Relaxed structures from a DFT study of CHC adsorbed on Al-terminated Al3Ti(110) precovered with 10.7 C per nm²

They can include metastable forms and reference structures, such as a clean host or a free molecule. Learned potentials proposed many of the starting structures, and made any amorphous part.

A slab (Al66C17HTi18), relaxed in rev-vdW-DF2 with the first 48 atoms held:
102
Lattice="10.842 0 0 -2.7105 12.9145 0 0 0 25" pbc="T T F"
Al 1.355 2.152 6
Al 4.066 2.152 6
Al 6.776 2.152 6
Al 9.487 2.152 6
Al -1.355 6.457 6
Al 1.355 6.457 6
Al 4.066 6.457 6
Al 6.776 6.457 6
Al -1.355 10.762 6
Al 1.355 10.762 6
Al 4.066 10.762 6
Al 6.776 10.762 6
Al 0 0 7.355
Ti 2.711 0 7.355
Al 5.421 0 7.355
Ti 8.132 0 7.355
Ti 0 4.305 7.355
Al 2.71 4.305 7.355
Ti 5.421 4.305 7.355
Al 8.132 4.305 7.355
Al 0 8.61 7.355
Ti 2.711 8.61 7.355
Al 5.421 8.61 7.355
Ti 8.131 8.61 7.355
Al 1.355 2.152 8.71
Al 4.066 2.152 8.71
Al 6.776 2.152 8.71
Al 9.487 2.152 8.71
Al -1.355 6.457 8.71
Al 1.355 6.457 8.71
Al 4.066 6.457 8.71
Al 6.776 6.457 8.71
Al -1.355 10.762 8.71
Al 1.355 10.762 8.71
Al 4.066 10.762 8.71
Al 6.776 10.762 8.71
Ti 0 0 10.066
Al 2.711 0 10.066
Ti 5.421 0 10.066
Al 8.132 0 10.066
Al 0 4.305 10.066
Ti 2.71 4.305 10.066
Al 5.421 4.305 10.066
Ti 8.132 4.305 10.066
Ti 0 8.61 10.066
Al 2.711 8.61 10.066
Ti 5.421 8.61 10.066
Al 8.131 8.61 10.066
Al 6.663 2.061 11.283
Al 4.073 2.277 11.295
Al 1.381 6.372 11.33
Al -1.399 10.833 11.339
Al 6.693 10.801 11.335
Al 1.266 10.719 11.45
Al 3.996 10.687 11.414
Al 1.448 2.054 11.497
Al 9.436 2.126 11.543
Al 6.669 6.54 11.466
Al 9.38 6.506 11.475
C 9.443 4.285 11.594
Al 4.03 6.739 11.603
Al 4.747 0.072 12.593
Ti 5.716 4.187 12.699
Al 2.831 4.509 12.821
Ti 4.958 12.754 12.798
C 3.167 1.361 12.855
Ti 0.21 4.151 12.945
Al 0.148 8.087 12.878
Ti 8.29 8.954 12.851
Al 7.685 12.816 12.996
Al 5.208 8.786 13.111
C 1.236 5.797 13.292
C 8.949 1.319 13.383
Al 8.378 4.585 13.432
C 6.715 5.752 13.432
C -1.634 10.733 13.366
Ti -0.526 12.526 13.434
C 9.331 7.133 13.488
C 3.855 7.468 13.64
Ti 2.48 9.443 13.602
C 4.374 10.692 13.614
C 1.335 11.3 13.572
Al 7.262 2.19 13.938
C 5.958 0.743 14.208
Al 1.879 2.224 14.153
Al 4.532 2.178 14.199
C 4.288 4.142 14.152
C 6.849 8.876 14.206
Al 4.956 5.997 14.415
Al 6.342 10.75 14.38
Al 7.6 7.122 14.507
C 0.732 0.681 14.645
Al 2.267 6.868 14.564
Al -0.031 10.241 14.639
Al 10.127 2.16 14.686
C 9.913 4.123 14.659
Al 3.043 11.781 14.672
Al -0.332 6.038 14.762
C 1.073 8.559 14.839
Al -2.254 11.698 15.355
C 0.792 7.414 15.755
H 0.669 7.64 16.82

A slab (Al66C17HTi18), relaxed in rev-vdW-DF2 with the first 48 atoms held:
102
Lattice="10.842 0 0 -2.7105 12.9145 0 0 0 25" pbc="T T F"
Al 1.355 2.152 6
Al 4.066 2.152 6
Al 6.776 2.152 6
Al 9.487 2.152 6
Al -1.355 6.457 6
Al 1.355 6.457 6
Al 4.066 6.457 6
Al 6.776 6.457 6
Al -1.355 10.762 6
Al 1.355 10.762 6
Al 4.066 10.762 6
Al 6.776 10.762 6
Al 0 0 7.355
Ti 2.711 0 7.355
Al 5.421 0 7.355
Ti 8.132 0 7.355
Ti 0 4.305 7.355
Al 2.71 4.305 7.355
Ti 5.421 4.305 7.355
Al 8.132 4.305 7.355
Al 0 8.61 7.355
Ti 2.711 8.61 7.355
Al 5.421 8.61 7.355
Ti 8.131 8.61 7.355
Al 1.355 2.152 8.71
Al 4.066 2.152 8.71
Al 6.776 2.152 8.71
Al 9.487 2.152 8.71
Al -1.355 6.457 8.71
Al 1.355 6.457 8.71
Al 4.066 6.457 8.71
Al 6.776 6.457 8.71
Al -1.355 10.762 8.71
Al 1.355 10.762 8.71
Al 4.066 10.762 8.71
Al 6.776 10.762 8.71
Ti 0 0 10.066
Al 2.711 0 10.066
Ti 5.421 0 10.066
Al 8.132 0 10.066
Al 0 4.305 10.066
Ti 2.71 4.305 10.066
Al 5.421 4.305 10.066
Ti 8.132 4.305 10.066
Ti 0 8.61 10.066
Al 2.711 8.61 10.066
Ti 5.421 8.61 10.066
Al 8.131 8.61 10.066
Al 1.361 6.481 11.246
Al 3.997 2.076 11.349
Al 6.74 2.091 11.329
Al 4.053 10.71 11.347
Al 6.785 10.765 11.3
Al 1.348 2.167 11.435
Al 4.047 6.503 11.389
Al -1.319 10.787 11.372
Al 1.36 10.798 11.424
Al 6.722 6.474 11.482
Al 9.467 6.523 11.528
Al 9.537 2.036 11.588
C 9.441 4.29 11.577
Ti 5.527 4.222 12.697
Al 5.326 0.149 12.762
Ti 2.815 8.658 12.845
Ti 5.3 12.689 12.846
Ti -0.085 12.817 12.788
Ti 0.232 4.402 12.884
Ti 8.42 8.889 12.989
Al 8.054 12.438 13.112
C 6.818 2.826 13.196
Al 8.159 4.404 13.223
Al 5.427 8.15 13.2
Al 2.753 5.069 13.337
C 4.353 9.976 13.268
C 9.417 1.021 13.41
C 1.459 11.614 13.409
C 6.585 5.734 13.547
C 3.778 6.92 13.5
C 9.301 7.061 13.546
Al 0.354 7.454 13.54
C -1.475 10.818 13.476
Al 2.631 2.43 13.835
Al -0.024 2.129 14.21
Al 6.147 10.51 14.155
C 1.487 0.808 14.341
C 4.09 3.825 14.266
C 6.925 8.762 14.345
Al 0.326 10.267 14.28
C 1.088 5.716 14.367
Al 3.079 10.998 14.373
Al 8.148 2.097 14.542
Al 5.385 2.337 14.548
C 1.548 8.763 14.491
C 4.031 12.788 14.527
C 9.524 3.696 14.555
Al 7.647 6.967 14.704
Al 4.879 5.734 14.846
Al -0.816 5.525 15.123
Al 2.418 7.08 15.109
Al -1.263 11.989 15.355
C 6.624 1.015 15.466
H 6.488 0.774 16.53

A slab (Al66C17HTi18), relaxed in rev-vdW-DF2 with the first 48 atoms held:
102
Lattice="10.842 0 0 -2.7105 12.9145 0 0 0 25" pbc="T T F"
Al 1.355 2.152 6
Al 4.066 2.152 6
Al 6.776 2.152 6
Al 9.487 2.152 6
Al -1.355 6.457 6
Al 1.355 6.457 6
Al 4.066 6.457 6
Al 6.776 6.457 6
Al -1.355 10.762 6
Al 1.355 10.762 6
Al 4.066 10.762 6
Al 6.776 10.762 6
Al 0 0 7.355
Ti 2.711 0 7.355
Al 5.421 0 7.355
Ti 8.132 0 7.355
Ti 0 4.305 7.355
Al 2.71 4.305 7.355
Ti 5.421 4.305 7.355
Al 8.132 4.305 7.355
Al 0 8.61 7.355
Ti 2.711 8.61 7.355
Al 5.421 8.61 7.355
Ti 8.131 8.61 7.355
Al 1.355 2.152 8.71
Al 4.066 2.152 8.71
Al 6.776 2.152 8.71
Al 9.487 2.152 8.71
Al -1.355 6.457 8.71
Al 1.355 6.457 8.71
Al 4.066 6.457 8.71
Al 6.776 6.457 8.71
Al -1.355 10.762 8.71
Al 1.355 10.762 8.71
Al 4.066 10.762 8.71
Al 6.776 10.762 8.71
Ti 0 0 10.066
Al 2.711 0 10.066
Ti 5.421 0 10.066
Al 8.132 0 10.066
Al 0 4.305 10.066
Ti 2.71 4.305 10.066
Al 5.421 4.305 10.066
Ti 8.132 4.305 10.066
Ti 0 8.61 10.066
Al 2.711 8.61 10.066
Ti 5.421 8.61 10.066
Al 8.131 8.61 10.066
Al 1.359 6.482 11.247
Al 3.997 2.075 11.348
Al 6.741 2.089 11.328
Al 4.053 10.711 11.346
Al 6.784 10.764 11.301
Al 1.348 2.167 11.434
Al 4.048 6.506 11.388
Al -1.32 10.788 11.372
Al 1.358 10.797 11.423
Al 6.723 6.473 11.479
Al 9.467 6.524 11.537
Al 9.538 2.036 11.59
C 9.443 4.291 11.577
Ti 5.528 4.218 12.695
Al 5.324 0.15 12.762
Ti 2.817 8.664 12.844
Ti 5.298 12.69 12.849
Ti -0.087 12.819 12.786
Ti 0.239 4.401 12.879
Ti 8.425 8.895 12.995
Al 8.052 12.439 13.109
C 6.819 2.822 13.196
Al 8.16 4.399 13.222
Al 5.426 8.162 13.184
Al 2.76 5.072 13.334
C 4.351 9.984 13.267
C 9.418 1.022 13.412
C 1.456 11.615 13.406
C 6.59 5.731 13.533
C 3.785 6.926 13.5
Al 0.358 7.463 13.541
C -1.477 10.82 13.476
C 9.306 7.061 13.569
Al 2.633 2.435 13.833
Al -0.023 2.131 14.214
Al 6.143 10.514 14.156
C 1.49 0.813 14.34
C 4.094 3.828 14.267
C 6.92 8.766 14.338
Al 0.325 10.27 14.283
C 1.095 5.722 14.36
Al 3.071 10.998 14.376
Al 8.149 2.096 14.546
Al 5.386 2.336 14.55
C 1.554 8.771 14.494
C 4.026 12.787 14.53
C 9.525 3.7 14.559
Al 7.632 6.968 14.695
Al 4.89 5.739 14.84
Al -0.807 5.531 15.108
Al 2.424 7.084 15.104
Al -1.258 11.997 15.356
C 6.624 1.015 15.469
H 6.488 0.775 16.533

A slab (Al66C15Ti18), relaxed in rev-vdW-DF2 with the first 48 atoms held:
99
Lattice="10.842 0 0 -2.7105 12.9145 0 0 0 25" pbc="T T F"
Al 1.355 2.152 6
Al 4.066 2.152 6
Al 6.776 2.152 6
Al 9.487 2.152 6
Al -1.355 6.457 6
Al 1.355 6.457 6
Al 4.066 6.457 6
Al 6.776 6.457 6
Al -1.355 10.762 6
Al 1.355 10.762 6
Al 4.066 10.762 6
Al 6.776 10.762 6
Al 0 0 7.355
Ti 2.711 0 7.355
Al 5.421 0 7.355
Ti 8.132 0 7.355
Ti 0 4.305 7.355
Al 2.71 4.305 7.355
Ti 5.421 4.305 7.355
Al 8.132 4.305 7.355
Al 0 8.61 7.355
Ti 2.711 8.61 7.355
Al 5.421 8.61 7.355
Ti 8.131 8.61 7.355
Al 1.355 2.152 8.71
Al 4.066 2.152 8.71
Al 6.776 2.152 8.71
Al 9.487 2.152 8.71
Al -1.355 6.457 8.71
Al 1.355 6.457 8.71
Al 4.066 6.457 8.71
Al 6.776 6.457 8.71
Al -1.355 10.762 8.71
Al 1.355 10.762 8.71
Al 4.066 10.762 8.71
Al 6.776 10.762 8.71
Ti 0 0 10.066
Al 2.711 0 10.066
Ti 5.421 0 10.066
Al 8.132 0 10.066
Al 0 4.305 10.066
Ti 2.71 4.305 10.066
Al 5.421 4.305 10.066
Ti 8.132 4.305 10.066
Ti 0 8.61 10.066
Al 2.711 8.61 10.066
Ti 5.421 8.61 10.066
Al 8.131 8.61 10.066
Al 1.32 2.094 11.341
Al 6.66 2.058 11.28
Al -1.37 10.758 11.26
Al 4.073 10.77 11.327
Al 6.753 10.807 11.35
Al 4.011 2.226 11.381
Al 1.403 6.385 11.384
Al 1.316 10.761 11.368
Al 9.4 2.133 11.507
Al 6.721 6.543 11.482
Al 9.455 6.533 11.536
C 9.448 4.324 11.595
Al 4.068 6.682 11.596
Al 5.015 0.135 12.684
Ti 5.778 4.176 12.743
Ti 5.127 12.718 12.816
Ti 0.254 4.087 12.889
Al 0.209 8.226 12.888
Ti 8.415 9.013 12.892
Ti -0.294 12.558 12.862
Al 2.925 4.388 12.959
Al 5.396 8.745 13.073
Al 7.846 12.822 13.068
C 3.491 1.357 13.176
Ti 2.789 9.34 13.152
C 1.392 5.653 13.32
C -1.625 10.915 13.296
C 9.073 1.338 13.355
C 6.805 5.76 13.449
C 1.464 11.284 13.392
Al 8.448 4.564 13.457
C 4.468 10.62 13.481
C -1.369 7.158 13.575
C 3.944 7.474 13.606
Al 7.385 2.137 13.952
Al 1.951 2.115 14.059
C 6.173 0.633 14.335
C 4.44 4.128 14.26
C 6.964 8.895 14.254
Al 4.767 2.177 14.391
Al 5.014 6.017 14.427
Al 2.199 7.04 14.433
Al 0.044 10.336 14.449
Al 6.48 10.774 14.385
Al 7.707 7.133 14.5
C -0.843 4.1 14.647
Al 3.123 11.624 14.615
C 0.781 0.726 14.71
Al 10.197 2.151 14.724
Al -0.19 5.962 14.72
Al -1.973 11.768 15.309
